PBEsol gives half-Heusler BiNiLu (under biaxial strain of -0.5% in the (001) plane) an energy difference ΔE with respect to the unstrained lattice of 0.875 meV/atom and an average of the two in-plane principal stresses (tension taken as positive) of -1.086 GPa.

revPBE predicts that Al₆GaP₇ (R3m) (+3% strain along [1-100], no Poisson relaxation) has an energy difference ΔE with respect to the unstrained lattice of 8.835 meV/atom and an applied uniaxial stress (σ > 0 for tension) of 4.309 GPa.

GFN1-xTB (tight binding) gives Co₄GeSi₃ (R3) (uniaxial strain ∥ [11-20]: +2%) an energy difference ΔE with respect to the unstrained lattice of 2.710 meV/atom and an applied uniaxial stress (σ > 0 for tension) of 3.673 GPa.

LDA predicts that 4H-SiC (under biaxial strain of +1.5% in the (0001) plane) has an energy difference ΔE with respect to the unstrained lattice of 8.584 meV/atom and an average of the two in-plane principal stresses (tension taken as positive) of 8.824 GPa.

CHGNet 0.3.0 (machine-learned potential) gives Al₃Hf₃C₅ (P6₃/mmc) (under biaxial strain of +1% in the (0001) plane) an energy difference ΔE with respect to the unstrained lattice of 2.528 meV/atom and an average of the two in-plane principal stresses (tension taken as positive) of 3.425 GPa.

non-SCC DFTB (tight binding) gives SiO₂ (C2) (under biaxial strain of +1% in the (001) plane) an energy difference ΔE with respect to the unstrained lattice of 1.261 meV/atom and an average of the two in-plane principal stresses (tension taken as positive) of 1.237 GPa.

PW91 gives AlBN₂ (P3m1) (under biaxial strain of +4.5% in the (0001) plane) an energy difference ΔE with respect to the unstrained lattice of 51.53 meV/atom and an average of the two in-plane principal stresses (tension taken as positive) of 20.01 GPa.

PBEsol gives Al₂MgO₄ spinel (Fd-3m) ((001) plane strained biaxially by -1.5%, remaining dimensions unchanged) an energy difference ΔE with respect to the unstrained lattice of 6.250 meV/atom and an average of the two in-plane principal stresses (tension taken as positive) of -6.747 GPa.

PET-OMAD-S (machine-learned potential) gives GaLiSe₂ (R3m) (+2.4% shear deformation between [1-100] and [0001]) an energy difference ΔE with respect to the unstrained lattice of 0.429 meV/atom and a σ_shear of 0.251 GPa.

MACE-MPA-0 (machine-learned potential) gives CoLiF₄ (P2₁/c) (+2% strain along [100], no Poisson relaxation) (remark: not the ground state) an energy difference ΔE with respect to the unstrained lattice of 0.824 meV/atom and an applied uniaxial stress (σ > 0 for tension) of 1.046 GPa.

EAM (force field) gives Ni₆PtPd (P4/mmm) (+3.38% shear deformation between [001] and [110]) an energy difference ΔE with respect to the unstrained lattice of 4.136 meV/atom and a σ_shear of 3.336 GPa.

CHGNet 0.3.0 (machine-learned potential) gives Cu₄CdMgSi₂Se₈ (Pm) ((001) plane strained biaxially by +2%, remaining dimensions unchanged) an energy difference ΔE with respect to the unstrained lattice of 6.437 meV/atom and an average of the two in-plane principal stresses (tension taken as positive) of 2.145 GPa.

MACE-MPA-0+D3(BJ) (machine-learned potential) predicts that SnGeO₄ (Pmn2₁) (uniaxial strain ∥ [100]: +1.5%) has an energy difference ΔE with respect to the unstrained lattice of 2.098 meV/atom and an applied uniaxial stress (σ > 0 for tension) of 4.091 GPa.

MACE-MPA-0+D3(BJ) (machine-learned potential) predicts that SiCl₃ (C2/m) (+4.5% shear deformation between [010] and [100]) has an energy difference ΔE with respect to the unstrained lattice of 0.885 meV/atom and a σ_shear of 0.188 GPa.

CHGNet 0.3.0 (machine-learned potential) predicts that NiCoO₃ (R-3) (under biaxial strain of -4.5% in the (0001) plane) has an energy difference ΔE with respect to the unstrained lattice of 19.48 meV/atom and an average of the two in-plane principal stresses (tension taken as positive) of -8.055 GPa.

LDA gives stannite Cu2ZnGeSe4 (I-42m) (+3% biaxial strain in the (001) plane, other dimensions held) an energy difference ΔE with respect to the unstrained lattice of 17.55 meV/atom and an average of the two in-plane principal stresses (tension taken as positive) of 4.305 GPa.